Simulation summary

Task: estimate the r2SCAN result for Br substituting for Se in BaAg2SiSe2Te2 (Fmm2) (1 in 8).
Answer: lattice constant a 10.14 Å, lattice constant b 10.83 Å, lattice constant c 8.600 Å, mean distance from the doped site to its nearest neighbour 2.414 Å and change in volume per atom 0.680 %